DFT results

r2SCAN+rVV10 predicts that Al2 S2 Se1(110) [I41md] (top layer Al, then half a plane of S and Se) has a surface energy γ of 0.66 J/m².
r²SCAN gives Gd1 Mg3(111) [Fm-3m] (top layer half a plane of Mg, then Mg and Gd) a surface energy γ of 1.12 J/m².
r²SCAN gives Ca2 Ga1 Zn6(10-11) [P-3m1] (top layer Ca, then Zn) a surface energy γ of 0.99 J/m².
r²SCAN predicts that Fe5 P3 Zr1(001) [Pnma] (top layer P, then Fe and Fe) has a surface energy γ of 1.96 J/m².